{"formula": "regular Hf–O bond, near-interface, HfO2 on Ge(001)", "case": "1.8 Å into the amorphous HfO2 from interface 1, the upper (001) face of Ge against HfO2, total charge 0, reaction: among the atoms of Hf-O + H2O, a step that breaks Ge-Ge, O-Hf, O-Hf, Hf-O and O-H and forms Ge-O, Hf-O, Hf-O and O-H", "xc": "RPBE + transition-state theory with a kT/h prefactor", "remark": "one path at one site in one model; a more direct path may be much lower; an end point may not be fully relaxed; r2SCAN's zero-point terms may not suit the hybrids; not checked against measurements", "log10 of the ZPE-corrected reverse rate constant in s⁻¹ at 125 °C": -16.2, "log10 of the ZPE-corrected reverse rate constant in s⁻¹ at 400 °C": -4.1}
{"formula": "bare Al(111) slab", "case": "C atom (bonded to H, 2 C and Zr; one of 5 alike) of intact adsorbed ZrCp(NMe2)3, areal coverage of 0.91 per square nanometer", "xc": "r2SCAN+rVV10", "remark": "partly dissociated, with a bond stretched by over 18%", "length of the C–H bond [angstrom]": 1.08, "shortest C-C bond distance [angstrom]": 1.41, "length of the longest carbon–carbon bond [angstrom]": 1.42, "length of the C–Zr bond [angstrom]": 2.51, "perpendicular height above the outermost heavy atom of the adsorbate-free substrate [angstrom]": 3.8}
{"formula": "amorphous 3:2:1 indium-gallium-zinc oxide", "case": "O atom (bonded to 3 In and 1 Zn at 1.99 to 2.20 Å), pristine, quenched model 5", "xc": "r2SCAN with semicore states", "remark": "such values missed their lab check; a learned potential made the glass", "¹⁷O quadrupole coupling constant (C_Q) [MHz]": -1.79}
{"formula": "pristine (001) facet of monoclinic-phase WO3", "case": "ordered monolayer of C6H6O (R-OH → RO* + H*, R = phenyl, H* on a surface anion), molecules packed at 1.84 per nm², 1 to a cell", "xc": "optB88-vdW on rev-vdW-DF2 geometries", "remark": "this kind of calculation missed its lab check; such changes were mostly too negative; protons moved, so the layer isn't quite the equation's product", "ΔWF upon coating (vacuum-level offset, band bending not included) [eV]": -0.96}